compound & space group & system & method & remark & result \\
\hline
NbCsCl$_{6}$ & R$\bar{3}$m, rhombohedral & W$_\text{Nb}$, on 1 of 4 sublattice sites & SCAN+rVV10 & - & total spin moment m$_{s}$ of the cell 0.997 Bohr magnetons; largest local magnetic moment (spin contribution) 0.782 Bohr magnetons \\
Fe$_{2}$Ti$_{3}$Zr$_{6}$Hf$_{3}$Se$_{4}$ & P31m, trigonal & - & DFT-PBEsol & - & calculated bandgap energy 0.00 eV \\
double perovskite Sr2AlTaO6 & Fm-3m & Lu substituting for Ta, 1 in 4 & TASK & - & total spin moment m$_{s}$ of the cell 2 Bohr magnetons; largest local magnetic moment (spin contribution) 0.175 Bohr magnetons \\
GeSiC2 & R3m & neutral Ge vacancy, 28-atom cell & r2SCAN+D3(BJ) & - & total spin moment m$_{s}$ of the cell 2 Bohr magnetons; largest local magnetic moment (spin contribution) 0.227 Bohr magnetons \\
MnMg$_{3}$O$_{4}$ & Cmmm, orthorhombic & Al$_\text{Mn}$, on 1 of 8 sublattice sites & DFT-PBEsol & doubtful: the moment doesn't fit the electron count, so bands are partly filled on this k-mesh & total spin moment m$_{s}$ of the cell 5.213 Bohr magnetons; largest local magnetic moment (spin contribution) 4.151 Bohr magnetons \\
B2 AlRu & - & Co$_\text{Ru}$, on 1 of 16 sublattice sites & hybrid DFT (HSE06) & - & substitutional energy 0.53 eV \\
MnAl12 & Im-3 & V substituting for Mn, 1 in 4 & MS-B86bl & - & density of states N(E) averaged over approximately E$_{F}$ ± 0.4 eV 0.328 states/eV per atom \\
In3Al5P6Sb2 & Cm & - & WC & - & density of states N(E) averaged over approximately E$_{F}$ ± 0.4 eV 0.090 states/eV per atom \\